First-principles data

La4CuZn (space group P4/mmm), (110) surface, 7.9 Å film / DFT-PBEsol / surface energy 0.88 J/m2
Ca2SnO4 (space group Pbam), Sc substituting for Ca, 1 in 8 / MS1 / calculated widest gap near the Fermi level 3.200 eV / calculated gap between filled and empty levels 0.000 eV; vs measured: undoped Ca2SnO4 (Pbam): band gap 5.05 eV